Computed values

crystal, space group, case, method, remark, principal value of A(¹⁹F) with the smallest magnitude [MHz], ¹⁹F principal hyperfine coupling constant (intermediate in magnitude) [MHz], ¹⁹F principal hyperfine coupling constant (largest in magnitude) [MHz], core-polarization contribution to the isotropic ¹⁹F hyperfine constant [MHz]
β-Ga2O3, C2/m, "F on O's site next to Fe on Ga's site, charge +1, spin 5/2, on the O site with 3 Ga at a mean 1.91 Å and the Ga site with 6 O at a mean 2.00 Å, about C1 symmetry, nucleus: F with 2 Ga at 1.92 to 2.20 Å and 1 Fe at 2.19 Å, part of the defect, 2.19 Å from the atom with the most spin", hybrid DFT (HSE06), in a test radical the isotropic part was over 25% off the all-electron value, 31.4, 32.3, 77.1, -7.96